Simulation summary

According to HSE, polar orthorhombic (Pca21) ZrO2 with Sr on 3.12% of the cation sites and Ta on 6.25% of the cation sites (stress-free, one quasi-random Zr29Ta2SrO64 cell) (remark: not checked against measurements) has a Hill-averaged bulk modulus of 198 GPa and an isotropic aggregate shear modulus, (G_V + G_R)/2 of 104 GPa.
According to r²SCAN, polar orthorhombic (Pca21) ZrO2 with Si on 3.12% of the cation sites and uncompensated vacancies on 1.56% of the O sites (stress-free, one quasi-random Zr31SiO63 cell) (remark: not checked against measurements) has a Hill-averaged bulk modulus of 190 GPa and an isotropic aggregate shear modulus, (G_V + G_R)/2 of 97 GPa.
At the r²SCAN+rVV10 level, tetragonal (P42/nmc) ZrO2 with Ge on 12.5% of the cation sites, with the dopants clustered on neighbouring sites (stress-free, Zr28Ge4O64 cell) (remark: not checked against measurements) shows a Hill-averaged bulk modulus of 193 GPa and an isotropic aggregate shear modulus, (G_V + G_R)/2 of 62 GPa.
According to r²SCAN+rVV10, orthorhombic Pca2_1 ZrO2:Ca (3.12% of cation sites) with compensating vacancies on 1.56% and additional uncompensated vacancies on 3.12% of the O sites (no applied stress, one SQS realization with cell contents Zr31CaO61) (remark: not checked against measurements) has a Hill-averaged bulk modulus of 201 GPa and an isotropic aggregate shear modulus, (G_V + G_R)/2 of 96 GPa.